formula & symmetry & case & method & remark & result \\
\hline
orthorhombic LaPdAs & Cmcm & - & PBEsol & doubtful: the average over energy may be far from the value at the Fermi level itself, and can even change the other way & density of states within about 0.4 eV of the Fermi level 0.494 states/eV per atom \\
β-Mn-type Mo$_{3}$Al$_{2}$C & - & substitutional nickel impurity at the aluminum site, site fraction 1/8 & r2SCAN & - & density of states within about 0.4 eV of the Fermi level 0.580 states/eV per atom \\
tetragonal YbCu$_{2}$ & I4$_{1}$/amd & - & PBEsol+SOC & - & density of states within about 0.4 eV of the Fermi level 0.496 states/eV per atom \\
tetragonal Co$_{2}$ZrSi$_{2}$ & I4/mmm & substitutional beryllium impurity at the cobalt site, site fraction 1/10 & r²SCAN+rVV10 & - & density of states within about 0.4 eV of the Fermi level 0.494 states/eV per atom \\
cubic MgY$_{3}$N & Pm-3m & neutral magnesium-on-yttrium antisite, 40-atom simulation cell & LDA & - & density of states within about 0.4 eV of the Fermi level 0.864 states/eV per atom \\
HfCoPt2 & P4/mmm & - & WC & - & density of states within about 0.4 eV of the Fermi level 0.615 states/eV per atom; spin polarisation near the Fermi level -55.56 %; largest spin moment on one atom 0.828 μB \\
hexagonal Y$_{6}$AlSb$_{2}$ & P-62m & - & r²SCAN+SOC & - & density of states within about 0.4 eV of the Fermi level 1.201 states/eV per atom \\
tetragonal Ba$_{2}$IrO$_{4}$ & I4/mmm & substitutional silicon impurity at the oxygen site (next to 1 Ir), site fraction 1/20 & GAM & - & density of states within about 0.4 eV of the Fermi level 0.541 states/eV per atom \\
PtAg & Pmmn & Au substituting for Ag, 1 in 16 & r2SCAN & - & density of states within about 0.4 eV of the Fermi level 0.424 states/eV per atom \\
La2IrPd & Fm-3m & Mn substituting for Ir, 1 in 8 & r2SCAN & - & density of states within about 0.4 eV of the Fermi level 0.615 states/eV per atom; spin polarisation near the Fermi level -2.74 %; net spin moment of the cell 3.724 μB; largest spin moment on one atom 4.408 μB \\
orthorhombic Zr$_{4}$VMo$_{5}$Ir$_{2}$ & Amm2 & - & r2SCAN & - & density of states within about 0.4 eV of the Fermi level 0.761 states/eV per atom; energy of mixing from Zr2V3Ir and Zr2Mo3Ir in the P63/mmc structure -10.50 meV/atom \\
HfNi4P2 & P42/mnm & neutral P-on-Ni antisite, 28-atom cell & HSE06 & - & density of states within about 0.4 eV of the Fermi level 0.356 states/eV per atom \\
TaZnAl2 & P4/mmm & neutral Ta-on-Al antisite, 32-atom cell & r2SCAN & - & density of states within about 0.4 eV of the Fermi level 0.364 states/eV per atom \\
rhombohedral Ba$_{2}$Pd$_{3}$In & R-3m & - & vdW-DF3-opt1 & - & density of states within about 0.4 eV of the Fermi level 0.580 states/eV per atom \\
Pd5Se8 & I-4m2 & neutral Pd vacancy (6-fold site), 26-atom cell & r2SCAN & - & density of states within about 0.4 eV of the Fermi level 0.463 states/eV per atom \\
hexagonal Mg$_{2}$NiAl$_{3}$ & P6$_{3}$/mmc & substitutional calcium impurity at the magnesium site, Ca doping level: 25% & WC & - & density of states within about 0.4 eV of the Fermi level 0.365 states/eV per atom \\